Calculated properties

At the r²SCAN+rVV10 level, the (312̄) surface of BiSe₂ in #12 shows a surface energy of 0.45 J/m2.
At the r²SCAN+rVV10 level, the (111) surface of Cs₂NaYCl₆ in #225 shows a surface energy of 0.32 J/m2.
According to r2SCAN, the (116) surface of ScPd₂Si₂ in #139 has a surface energy of 1.46 J/m2.
According to r2SCAN, the (31-1) surface of Bi2(SeO3)2(SeO4) in C2/c has a surface energy of 0.31 J/m2.
At the r2SCAN level, the (0001) surface of LuTa7O19 in P-6c2 shows a surface energy of 1.56 J/m2.
According to r2SCAN, the (100) surface of TaGe in #198 has a surface energy of 2.01 J/m2.
According to r²SCAN+rVV10, the (310) surface of Cd₅TeS₄ in #82 has a surface energy of 0.65 J/m2.
According to r²SCAN+U, the (100) surface of Ca₂MnF₆ in #136 has a surface energy of 0.65 J/m2.
According to r2SCAN, the (111) surface of LiYRuH₆ in #216 (remark: may be polar) has a surface energy of 1.06 J/m2.
At the r2SCAN level, the (101) surface of Mn₂CoPb in #44 shows a surface energy of 0.60 J/m2.
According to r2SCAN, the (010) surface of KCa5Mg5AlSi12O36 in C2 has a surface energy of 1.09 J/m2.
According to r2SCAN, the (010) surface of Ru2Si in Pnma has a surface energy of 2.39 J/m2.
At the r2SCAN level, the (112) surface of MnCuAl₂ in #139 shows a surface energy of 1.21 J/m2.
At the r²SCAN+rVV10 level, the (100) surface of wurtzite-derived orthorhombic ZnSnN₂ in #33 shows a surface energy of 1.86 J/m2.
At the r2SCAN level, the (100) surface of CsCl-type CaTe (remark: may be polar) shows a surface energy of 1.39 J/m2.
At the r²SCAN+rVV10 level, the (100) surface of LaZn3As3 in Pnma shows a surface energy of 0.64 J/m2.
At the r2SCAN level, the (116) surface of r-TiAl₂ shows a surface energy of 1.63 J/m2.
At the r2SCAN level, the (210) surface of Ti₆PtGa in #200 shows a surface energy of 2.00 J/m2.
At the r2SCAN level, the (110) surface of NaCaMgAlSi₄O₁₂ in #5 shows a surface energy of 1.09 J/m2.
At the r2SCAN level, the (100) surface of BaO₃ in #41 shows a surface energy of 0.44 J/m2.
According to r2SCAN, the (101) surface of HfZrC in #12 has a surface energy of 1.88 J/m2.
According to r2SCAN, the (110) surface of Nd2Al3Si in Pmm2 has a surface energy of 1.24 J/m2.
At the r2SCAN level, the (103) surface of YVFe₁₁ in #44 shows a surface energy of 2.28 J/m2.
At the r2SCAN level, the (101) surface of Ba4OF6 in P42/nmc shows a surface energy of 0.45 J/m2.